Computed values

[r²SCAN+rVV10 with HSE06 band edges] SnS/Cu2WS4 heterobilayer (remark: this method failed a lab check: barrier for holes): hole barrier from the lower sheet into the upper = -1.14 eV